| Crystal | Space group | System | Functional | Result |
|---|---|---|---|---|
| GeSi₃ | P4̄m2 | Ge-site Gd, chemically ordered alloy | r²SCAN | d_min(Gd–Si), q = +1 2.70 angstrom; Gd off-site displacement, q = +1 0.98 angstrom; d_min(Gd–Si), q = -1 2.77 angstrom; Gd off-site displacement, q = -1 0.99 angstrom |
| zinc-blende GeSi | F-43m | Gd on Ge's site | r²SCAN | d_min(Gd–Si), q = +1 2.71 angstrom; Gd off-site displacement, q = +1 1.15 angstrom; d_min(Gd–Si), q = 0 2.72 angstrom; Gd off-site displacement, q = 0 1.10 angstrom; d_min(Gd–Si), q = -1 2.73 angstrom; Gd off-site displacement, q = -1 1.08 angstrom |